DFT results

With r²SCAN+rVV10, we obtain for the reaction Hf(NMe2)4 → HfC8H24N4(H)* (in which the surface's O-H bond parts, with what it took from the surface in brackets; Hf(NMe2)4 = tetrakis(dimethylamido)hafnium) at a full inhibitor layer of isopropanol (bound by iPrOH + OH* → C3H7O* + H2O; 5.0 per nm²) on amorphous HfO$_2$ with 6.7 OH/nm² (1.19 nm² of surface per supercell) (remark: one patch of a glass that a learned potential made) a d(N–H) of the reacting pair at the TS of 1.31 Å and a d(O–H) of the reacting pair at the TS of 1.27 Å.